Calculated properties

* orthorhombic BaAg2SnS4 (barium silver tin sulfide) (space group No. 23), (010) slab: r²SCAN+rVV10 CBM depth below vacuum (semi-local functional) 4.35 eV, VBM depth below vacuum (semi-local functional) 5.07 eV
* monoclinic Ba2Sn3O8 (barium tin oxide) (space group No. 12), (100) slab: r2SCAN meta-GGA CBM depth below vacuum (semi-local functional) 0.38 eV, VBM depth below vacuum (semi-local functional) 3.23 eV